PET-MAD-S 1.6 (machine-learned potential) predicts that Au2InGaO4 in C2/m (-2% uniaxial strain along [001]) has a strain energy of 2.642 meV/atom and a uniaxial stress σ (positive in tension) of -3.166 GPa. DFT (PBEsol) gives hexagonal CuSe (+2.4% [0001] uniaxial strain) an average transverse strain of -0.306 %.